Calculated properties

With PBEsol+DMFT, we obtain for a neutral vacancy on the rhodium sublattice in Co<sub>5</sub>RhTi<sub>2</sub> (I4/mmm) (supercell of 32 atoms) a largest persistent d-electron local moment in the paramagnet of 0.432 Bohr magnetons and a largest instantaneous d-shell moment m<sub>inst</sub> of 1.612 Bohr magnetons.